{"formula": "C2 adsorbed on Ru(10-15) with an O precoverage of 14.8 nm⁻²", "case": "lateral cell area: 1.35 nm²", "xc": "optB88-vdW//rev-vdW-DF2", "remark": "the same calculation in rev-vdW-DF2 missed its lab check on clean surfaces; the layer rearranges into a higher form than its reference, and a lower one may exist; the search may have missed a lower arrangement of the layer", "formation energy referenced to gas-phase CH4 and H2 [eV]": 4.71, "ΔΔE_ads vs. clean surface (positive = weaker binding) [eV]": 2.66}
{"formula": "an interstitial N2 molecule in amorphous InGaZnO4", "case": "at a site beside a void where it rests at charge 0 as an N2 molecule, with N bonded to no metal, and N bonded to Zn at 2.38 Å, Fermi level at the conduction band minimum, against N2 gas", "xc": "HISS", "remark": "a learned potential made the glass; not checked against measurements; without dispersion; one site in one model", "defect formation energy, q = 0 [eV]": 1.40}